Computed values

According to optB88-vdW//rev-vdW-DF2, Hacac adsorbed on Ni/Si-terminated NiSi(010) (axes b < a < c) (Hacac: acetylacetone (enol)) (remark: the same calculation in rev-vdW-DF2 missed its lab check on binding energies) has a harmonic free energy of adsorption at 10 Pa and 200 °C of -0.72 eV, a harmonic free energy of adsorption at 10 Pa and 300 °C of -0.40 eV and a harmonic free energy of adsorption at 10 Pa and 400 °C of -0.09 eV. At the r2SCAN+rVV10//rev-vdW-DF2 level, NH3 adsorbed on Al-terminated NiAl(100) (remark: the same calculation in rev-vdW-DF2 missed its lab check on binding energies) shows a harmonic free energy of adsorption at 10 Pa and 200 °C of -0.31 eV, a harmonic free energy of adsorption at 10 Pa and 300 °C of -0.09 eV and a harmonic free energy of adsorption at 10 Pa and 400 °C of 0.12 eV. According to optB88-vdW//rev-vdW-DF2, cyclo-CH(CH2CH3)CH2CH2CH2CH2 adsorbed on Rh(100) (remark: the same calculation in rev-vdW-DF2 missed its lab check on binding energies) has a harmonic free energy of adsorption at 10 Pa and 200 °C of 0.18 eV, a harmonic free energy of adsorption at 10 Pa and 300 °C of 0.44 eV and a harmonic free energy of adsorption at 10 Pa and 400 °C of 0.69 eV. At the rev-vdW-DF2 level, adsorbed AlH(CH3)Cl on Al/Ru-terminated RuAl(110) (remark: this method missed its lab check on binding energies) shows a harmonic free energy of adsorption at 10 Pa and 200 °C of -1.61 eV, a harmonic free energy of adsorption at 10 Pa and 300 °C of -1.35 eV and a harmonic free energy of adsorption at 10 Pa and 400 °C of -1.09 eV. According to r2SCAN+rVV10//rev-vdW-DF2, adsorbed HCOOH on Pt(111) (remark: the same calculation in rev-vdW-DF2 missed its lab check on binding energies) has a harmonic free energy of adsorption at 10 Pa and 200 °C of 0.37 eV, a harmonic free energy of adsorption at 10 Pa and 300 °C of 0.62 eV and a harmonic free energy of adsorption at 10 Pa and 400 °C of 0.86 eV. According to rev-vdW-DF2, Cu(Me-amd) adsorbed on Al/Cu-terminated η2-CuAl(001) (axes b < c < a) (Me-amd: N,N'-dimethylacetamidinate) (remark: this method missed its lab check on binding energies) has a harmonic free energy of adsorption at 10 Pa and 200 °C of -2.89 eV, a harmonic free energy of adsorption at 10 Pa and 300 °C of -2.57 eV and a harmonic free energy of adsorption at 10 Pa and 400 °C of -2.25 eV. At the optB88-vdW//rev-vdW-DF2 level, SiBr3I on Si-terminated HfSi(210) (b < c < a setting) (remark: the same calculation in rev-vdW-DF2 missed its lab check on binding energies; an adsorbate has partly split; a pose with a barely broken bond is lower; some starts fell apart, so it may be short-lived) shows a harmonic free energy of adsorption at 10 Pa and 200 °C of -1.45 eV, a harmonic free energy of adsorption at 10 Pa and 300 °C of -1.21 eV and a harmonic free energy of adsorption at 10 Pa and 400 °C of -0.97 eV. At the optB88-vdW//rev-vdW-DF2 level, ZrI4 at Al-terminated ZrAl3(110) (D0₂₃ phase) (remark: the same calculation in rev-vdW-DF2 missed its lab check on binding energies) shows a harmonic free energy of adsorption at 10 Pa and 200 °C of -1.30 eV, a harmonic free energy of adsorption at 10 Pa and 300 °C of -1.02 eV and a harmonic free energy of adsorption at 10 Pa and 400 °C of -0.74 eV. At the optB88-vdW//rev-vdW-DF2 level, cyclo[CH2CH2CH2CH2CH2CH2] adsorbed on the mixed Si/Ti termination of C54-TiSi2(131), axes labelled a < b < c (remark: the same calculation in rev-vdW-DF2 missed its lab check on binding energies) shows a harmonic free energy of adsorption at 10 Pa and 200 °C of 0.28 eV, a harmonic free energy of adsorption at 10 Pa and 300 °C of 0.51 eV and a harmonic free energy of adsorption at 10 Pa and 400 °C of 0.74 eV. According to rev-vdW-DF2, Co/Si-terminated CoSi2(110) with adsorbed cyclo-CH2CH2CH2CH2CH2 (remark: this method missed its lab check on binding energies) has a harmonic free energy of adsorption at 10 Pa and 200 °C of 0.63 eV, a harmonic free energy of adsorption at 10 Pa and 300 °C of 0.86 eV and a harmonic free energy of adsorption at 10 Pa and 400 °C of 1.09 eV. At the optB88-vdW//rev-vdW-DF2 level, AlH2Cl on Al-terminated Ni2Al3(10-11) (remark: the same calculation in rev-vdW-DF2 missed its lab check on binding energies) shows a harmonic free energy of adsorption at 10 Pa and 200 °C of -1.08 eV, a harmonic free energy of adsorption at 10 Pa and 300 °C of -0.83 eV and a harmonic free energy of adsorption at 10 Pa and 400 °C of -0.58 eV. At the r2SCAN+rVV10//rev-vdW-DF2 level, Al(N(CH3)2)2Cl adsorbed on Al/Cu-terminated θ-CuAl2(101) (remark: the same calculation in rev-vdW-DF2 missed its lab check on binding energies) shows a harmonic free energy of adsorption at 10 Pa and 200 °C of -1.24 eV, a harmonic free energy of adsorption at 10 Pa and 300 °C of -0.92 eV and a harmonic free energy of adsorption at 10 Pa and 400 °C of -0.61 eV.